Computed values

C8H6F8N4O8 (P21/c); r2SCAN+rVV10; effective mass of electrons 7.10 m₀
Al2F7Rb (P2/m); r²SCAN; effective mass of electrons 0.56 m₀
AgRhS2 (P21/m); r²SCAN; effective mass of electrons 0.32 m₀
Cr2CuNiO8 (C2/m); r2SCAN+U; effective mass of electrons 5.30 m₀
CClF3 (Cmc21); r2SCAN+rVV10; effective mass of electrons 2.40 m₀
F5GeV (C2/c); r2SCAN+U; effective mass of electrons 7.40 m₀
K2O12Te3Zr (R-3m); r²SCAN; effective mass of electrons 0.49 m₀
Mn2Na2O7Si2 (P21/c); r2SCAN+U; effective mass of electrons 0.47 m₀
CuZn3InS5 (P1); r²SCAN; effective mass of electrons 0.20 m₀
Na2(H2SeO3)(SeO4)·H2O (Cmc21); r²SCAN; effective mass of electrons 2.30 m₀
KP2S6Y (P-1); r²SCAN; effective mass of electrons 1.40 m₀
Ag3HfNaSe4 (P-43m); r2SCAN+rVV10; effective mass of electrons 0.30 m₀